Calculated properties

At the DFT (r2SCAN) level, an unsupported Ø 0.61 nm nanowire with [100] axial orientation, made of tantalum(III) nitride (No. 225) (12 atoms per repeat, as Ta6N6) shows a share of the bulk's bonds lost in the ideal cut (bonds of up to 2.64 Å) of 28 % and a share of undercoordinated atoms in the ideal cut of 100 %.